When ordered WSe0.5Te1.5 in Pm is calculated with r2SCAN+D3(BJ), the enthalpy of formation is -0.2 eV/atom. We ran PBE+D3(BJ) on ordered Mg0.5Hg0.5S5 in C2/m and found that its theoretical electronic band gap is 0.2 eV.